Calculated properties

tetragonal pentatungsten trisilicide by RPBE (remark: +2.14 eV on another face) => RPBE adsorption energy difference E_ads(C) − E_ads(O) 2.45 eV
Co1 Ti2 Zr1 (Cmcm, no. 63) by RPBE (remark: +3.58 eV and +3.14 eV on other faces) => RPBE adsorption energy difference E_ads(C) − E_ads(O) 3.057 eV
tetragonal palladium sulfide by RPBE (remark: +1.74 eV and +1.31 eV on other faces) => RPBE adsorption energy difference E_ads(C) − E_ads(O) 1.629 eV